According to DFT (r2SCAN), a pair made of silicon incorporated on the zinc sublattice and copper incorporated on the zinc sublattice in B4 ZnO (in the q = +1 charge state) (remark: such values missed their lab check, which had only other elements) has an initial-state chemical shift of the zinc 2p binding energy for one atom 2.9 Å from the centre of the defect, referenced to the perfect lattice of 0.53 eV, an initial-state chemical shift of the zinc 2p binding energy for one atom 3.5 Å from the centre of the defect, referenced to the perfect lattice of 0.21 eV, an initial-state chemical shift of the zinc 2p binding energy for one atom 3.6 Å from the centre of the defect, referenced to the perfect lattice of 0.75 eV, an initial-state chemical shift of the zinc 2p binding energy for one atom 3.9 Å from the centre of the defect, referenced to the perfect lattice of 0.72 eV, an initial-state chemical shift of the zinc 2p binding energy for one atom 4.0 Å from the centre of the defect, referenced to the perfect lattice of 0.31 eV and an initial-state Zn 2p ΔBE referenced to the defect-free host (1 atom, distance to defect center 4.1 Å, algebraic minimum over 2 nonequivalent sites at that distance) of 0.13 eV.